First-principles data

We ran r2SCAN on Ti₂WGe₆ in C222 and found that its occupation n_4p per Ge atom is 2.7 and its band center ε_4p − E_F of occupied Ge states is -4.22 eV.

When NbAgGa₂ in P4/mmm is calculated with r2SCAN, the occupation n_4d per Nb atom is 4.6, the band center ε_4d − E_F of occupied Nb states is -2.39 eV, the occupation n_4d per Ag atom is 9.7, the band center ε_4d − E_F of occupied Ag states is -5.70 eV, the occupation n_4s per Ga atom is 1.1 and the band center ε_4s − E_F of occupied Ga states is -7.16 eV.

We ran r2SCAN on SnSO₄ in P2₁/c and found that its occupation n_2p per O atom is 4.9 and its occupied O 2p band center relative to the valence band maximum is -3.47 eV.

We ran r²SCAN+rVV10 on BaAg2Sb2 in P4/nmm and found that its occupation n_5p per Ba atom is 6.0, its band center ε_5p − E_F of occupied Ba states is -13.74 eV, its occupation n_4d per Ag atom is 9.8, its band center ε_4d − E_F of occupied Ag states is -4.91 eV, its occupation n_5s per Sb atom is 1.8 and its band center ε_5s − E_F of occupied Sb states is -9.27 eV.

We ran r²SCAN+U on V₃Si₂O₈ in Pc and found that its occupation n_3d per V atom is 3.2, its occupied V 3d band center relative to the valence band maximum is -2.42 eV, its occupation n_3p per Si atom is 0.9, its occupied Si 3p band center relative to the valence band maximum is -6.90 eV, its occupation n_2p per O atom is 5.1 and its occupied O 2p band center relative to the valence band maximum is -5.31 eV.

We ran r2SCAN on TiP in P63/mmc and found that its occupation n_3d per Ti atom is 2.9, its band center ε_3d − E_F of occupied Ti states is -2.62 eV, its occupation n_3p per P atom is 3.9 and its band center ε_3p − E_F of occupied P states is -3.71 eV.

We ran r2SCAN on Ca2GaSn in P21/m and found that its occupation n_4s per Ga atom is 1.5, its band center ε_4s − E_F of occupied Ga states is -5.78 eV, its occupation n_4p per Ga atom is 2.9, its band center ε_4p − E_F of occupied Ga states is -1.59 eV, its occupation n_5s per Sn atom is 1.5 and its band center ε_5s − E_F of occupied Sn states is -7.17 eV.

We ran r²SCAN+U on Rb3Cu2NiCl9 in P-3m1 and found that its occupation n_3p per Cl atom is 5.6 and its band center ε_3p − E_F of occupied Cl states is -1.97 eV.

When Rb₂Ti₂Se₅ in C2/c is calculated with r²SCAN+rVV10, the occupation n_4p per Rb atom is 6.0, the occupied Rb 4p band center relative to the valence band maximum is -10.27 eV, the occupation n_3d per Ti atom is 2.6, the occupied Ti 3d band center relative to the valence band maximum is -2.06 eV, the occupation n_4p per Se atom is 4.7 and the occupied Se 4p band center relative to the valence band maximum is -1.87 eV.

When C₂H₁₅MgNO₁₁S in P1̄ is calculated with r²SCAN+rVV10, the occupation n_2p per N atom is 3.8, the occupied N 2p band center relative to the valence band maximum is -6.87 eV, the occupation n_1s per H atom is 0.4, the occupied H 1s band center relative to the valence band maximum is -6.38 eV, the occupation n_2p per C atom is 2.3 and the occupied C 2p band center relative to the valence band maximum is -4.94 eV.

When Yb-123 (Ba₂YbCu₃O₇) is calculated with r2SCAN, the occupation n_3d per Cu atom is 9.2, the band center ε_3d − E_F of occupied Cu states is -2.79 eV, the occupation n_2p per O atom is 5.1 and the band center ε_2p − E_F of occupied O states is -2.76 eV.

When Sc₂Ni₆C in Fm3̄m is calculated with r2SCAN, the occupation n_3d per Sc atom is 1.9, the band center ε_3d − E_F of occupied Sc states is -3.01 eV, the occupation n_3d per Ni atom is 8.8, the band center ε_3d − E_F of occupied Ni states is -2.38 eV, the occupation n_2p per C atom is 3.6 and the band center ε_2p − E_F of occupied C states is -5.87 eV.

When Y₃Rh₂Sn₃ in Cmcm is calculated with r2SCAN, the occupation n_5p per Sn atom is 2.9 and the band center ε_5p − E_F of occupied Sn states is -2.64 eV.

When NbPt9In2 in P4/mmm is calculated with r2SCAN, the occupation n_5p per In atom is 2.1 and the band center ε_5p − E_F of occupied In states is -4.79 eV.

When Cs₃UNp₂S₆ in C2/m is calculated with r²SCAN+rVV10, the occupation n_5p per Cs atom is 5.9, the band center ε_5p − E_F of occupied Cs states is -10.27 eV, the occupation n_6d per U atom is 2.0, the occupation n_5f per U atom is 3.1, the band center ε_5f − E_F of occupied U states is -0.51 eV and the occupation n_6d per Np atom is 1.9.

When Ta₄GeC₂ in Cmcm is calculated with r2SCAN, the occupation n_2p per C atom is 3.3 and the band center ε_2p − E_F of occupied C states is -5.10 eV.